Calculated properties

formula & symmetry & lab value & theory & calculated E$_g$ [eV] \\
\hline
MgBeSi$_2$P$_4$ & #82 & - & an optimally tuned hybrid & 2.15 \\
HgMoO4 & C2/c & - & DFT-HSE06 & 3.57 \\
Ca3LaCr2Ti2O12 & P1 & - & r2SCAN+U & 0.24 \\
Ta$_3$GaSi (tantalum gallium silicide) & #26 & - & DFT-r2SCAN & 0.00 \\
Sb$_2$Te$_3$ & #62 & Sb2Te3 (R-3m): band gap 0.3 eV (300 K) & DFT-HSE06 & 0.85 \\
wolframite-type ScTaO4 & P2/c & - & DFT-HSE06 & 5.83 \\
rhombohedral barium hexafluorostannate & No. 166 & - & DFT-HSE06 & 7.61 \\
Ag2GaBSe4 & I-4 & - & an optimally tuned hybrid with spin-orbit coupling & 2.18 \\